Computed values

1. tetragonal LaIr₂GeSi in No. 107, (100) face, 8.3 Å thick film: DFT-PBEsol density of states within about 0.2 eV of the Fermi level 0.504 states/eV per atom
2. trigonal Y₃Sb₂S in No. 164, (11-20) face, 12.5 Å thick film: HSE12s calculated band gap 0.00 eV
3. orthorhombic YNi₅B₂ in No. 71, neutral B vacancy (VB), 32-site supercell, all Δμ = 0 relative to the elemental phases: DFT (LDA) (remark: doubtful: it includes the strain energy of another functional's geometry) formation energy 2.07 eV
4. wolframite-type GaTaO₄, Zr replacing Ga (ZrGa), Zr doping level: 12.5%: DFT (r2SCAN) lattice constant a 4.634 Å, lattice constant b 5.592 Å, lattice constant c 5.007 Å, mean distance from the doped site to its 6 nearest neighbours 2.090 Å, change in volume per atom 2.019 %
5. monoclinic PdSeO₃ in No. 12, 2D slab, 2-layer: hybrid DFT (HSE06) electron effective mass 0.88 electron masses
6. monoclinic Zr₅NbC₆ in No. 12, Si replacing C (SiC) (site 2 of 2), 1 in every 18 substituted: DFT-PBEsol density of states within about 0.4 eV of the Fermi level 0.235 states/eV per atom
7. AlB2-type TaB₂, Sb replacing Ta (SbTa), Sb doping level: 12.5%: BEEF-vdW density of states within about 0.4 eV of the Fermi level 0.335 states/eV per atom
8. monoclinic Hf₂TaSn₂Se₁₀ in No. 12, 2D slab, 1 monolayer: r2SCAN+D3(BJ) cleavage energy 0.33 J/m²
9. orthorhombic Sr₂PdCuAs₄ in No. 38, (110) face, 7.9 Å thick film: hybrid DFT (HSE06) calculated band gap 0.00 eV
10. cubic WCr in No. 221: PBEsol+DMFT largest lasting moment of a d shell in the paramagnet 0.120 μB, largest instantaneous moment of a d shell 1.812 μB, mass enhancement of the quasiparticles 1.157
11. Ca3La5Se8 in R-3m, neutral La vacancy (site 3 of 3), 32-atom cell: WC density of states within about 0.4 eV of the Fermi level 0.402 states/eV per atom
12. orthorhombic Au₆Ag₅In in No. 71, (001) face, 6.1 Å thick film: hybrid DFT (HSE06) density of states within about 0.2 eV of the Fermi level 0.293 states/eV per atom
13. monoclinic Ca₂LaAl₉ in No. 12, neutral native La interstitial (Laᵢ), 36-site supercell, all Δμ = 0 relative to the elemental phases: PET-OMat-S (machine-learned potential) formation energy 2.64 eV
14. trigonal TiTaSi in No. 157, neutral Ti-on-Ta antisite (TiTa), cell size N_atoms = 27: DFT-PBEsol density of states within about 0.4 eV of the Fermi level 0.758 states/eV per atom
15. orthorhombic Sn₅Ge₈Si in No. 44, Al replacing Ge (AlGe) (site 6 of 8), 1 in every 16 substituted: DFT (r2SCAN) lattice constant a 4.203 Å, lattice constant b 4.213 Å, lattice constant c 42.42 Å, mean distance from the doped site to its 4 nearest neighbours 2.578 Å, change in volume per atom 0.115 %
16. trigonal KFeMo₂O₈ in No. 164, neutral O vacancy (VO) (1-fold site), cell size N_atoms = 36: vdW-DF2 (remark: doubtful) net spin moment of the cell 13 μB, largest spin moment on one atom 3.822 μB